DFT results

pre-reactive complex for the silylation reaction TaF$_5$ + SiH$_2$Cl$_2$ → Ta(SiHCl$_2$)F$_4$ + HF in the gas phase, in the singlet electronic state by ωB97X-D3(BJ) -> d(Ta–F) for the bond broken by the reaction 1.90 Å, MBO(Ta–F) for the bond broken during the reaction 0.92, d(H–Si) for the bond broken by the reaction 1.47 Å, MBO(H–Si) for the bond broken during the reaction 0.95, d(Ta–Si) for the bond formed by the reaction 3.73 Å, MBO of the Ta–Si bond that forms in the reaction 0.00
gas-phase ligand-exchange reaction TaF$_5$ + SiH$_2$Cl$_2$ → TaHF$_4$ + SiHCl$_2$F by ωB97X-D3(BJ) -> bond length r(Ta–F) (reactant 1, reacting bond) 1.85 Å, Ta-F Mayer BO (reacting bond, reactant 1) 1.07, net charge on the Ta atom in reactant 1 by Hirshfeld partitioning 1.04 e, bond distance d(Si–H) (reactant 2, reacting bond) 1.47 Å, Mayer bond order of the second reactant's reacting silicon–hydrogen bond 0.94, Hirshfeld charge of the silicon atom in the second reactant 0.35 e
reactant complex for gas-phase abstraction from TaF$_5$ by SiH$_3$ to give TaF$_4$ and SiH$_3$F, multiplicity: doublet by ωB97X-D3(BJ) -> d(Ta–F) for the bond broken by the reaction 1.88 Å, MBO(Ta–F) for the bond broken during the reaction 1.01, d(Si–F) for the bond formed by the reaction 3.13 Å, MBO of the Si–F bond that forms in the reaction 0.00
pre-reaction complex of the gas-phase protolysis TaF$_5$ + CH$_3$OH → Ta(CH$_3$O)F$_4$ + HF, in the singlet electronic state by ωB97X-D3(BJ) -> d(Ta–F) for the bond broken by the reaction 1.89 Å, MBO(Ta–F) for the bond broken during the reaction 0.97, d(H–O) for the bond broken by the reaction 0.97 Å, MBO(H–O) for the bond broken during the reaction 0.94, d(Ta–O) for the bond formed by the reaction 2.24 Å, MBO of the Ta–O bond that forms in the reaction 0.38